When Cu2FeF6 (P21/c) is calculated with r2SCAN+U, the heat of formation is -2.04 eV per atom.